At the r²SCAN level, LiGaSSe (I212121) shows a min. optical phonon freq. at Γ (imag. as negative) of 90.75 cm^-1.
At the PET-OMat-S (machine-learned potential) level, TiNiIn5 (P4/mmm) shows a min. optical phonon freq. at Γ (imag. as negative) of 70.84 cm^-1.
At the MACE-MPA-0 (machine-learned potential) level, HfPtPdCu (I-4m2) shows a min. optical phonon freq. at Γ (imag. as negative) of 111.8 cm^-1.
According to r2SCAN+D3(BJ), arsenic trisulfide (Pmn2₁) has a min. optical phonon freq. at Γ (imag. as negative) of 43.63 cm^-1.